Simulation summary

Compound; System; Method; Remark; ω_soft (E ∥ a) [cm-1]; Soft-mode wavenumber along b [cm-1]; Frequency of the c-polarised soft phonon [cm-1]; Relative contribution of the soft mode to the lattice dielectric constant along a; Δε_soft/ε_ion along b; Δε_soft/ε_ion along c
rutile TiO₂ with 2 Ti replaced by Al and 1 oxygen vacancy in a supercell of 16 formula units; lowest arrangement found, (100) film at 0% biaxial strain, space group Fmm2, the ideal rutile cell's axes; LDA; "the same calculation in r2SCAN+rVV10 missed its lab check; functionals give different space groups; r2SCAN+rVV10 missed a lab check of how strain shifts anatase's soft mode; undoped rutile TiO2 comes out much too soft"; 84; 84; 56; 0.38; 0.38; 0.71
perovskite LaLuO3; (001) film at +1% biaxial strain, space group P21/m, pseudocubic axes a ≤ b; r2SCAN+rVV10; "this method missed its lab check; r2SCAN+rVV10 missed a lab check of how strain shifts anatase's soft mode"; 128; 89; 128; 0.19; 0.35; 0.21
Sn-doped SrTiO₃ perovskite (2 Sn replacing Ti per 8 f.u.); one SQS realization, cell and ions fully relaxed at 0 GPa, Cc, axes apc ≤ bpc ≤ cpc; GGA-PBEsol; "the same calculation in r2SCAN+rVV10 missed its lab check; the cell is polar, so this may be a frozen ferroelectric's response; omits the quantum motion that keeps real SrTiO3 non-polar"; 125; 40; 40; 0.15; 0.34; 0.34
anatase TiO₂/SiO₂ (001) superlattice; repeat unit of 2 then 2 cation planes, zero applied stress, space group P21/m, ideal anatase parent-cell axes, a ≤ b; GGA-PBEsol; the same calculation in r2SCAN+rVV10 missed its lab check; 407; 415; 495; 0.22; 0.48; 0.75